| compound | space group | case | method | result |
|---|---|---|---|---|
| Ce2O3(CO3) | Cmcm | no spin | r2SCAN+rVV10 | formation energy from the elements -2.86 eV atom⁻¹ |
| monoclinic SbBO3 | P2_1/c | - | DFT-r2SCAN | D_calc 4.17 g/cm³; energy above the convex hull of competing phases 53 meV/atom; cohesive energy E_c 5.39 eV atom⁻¹ |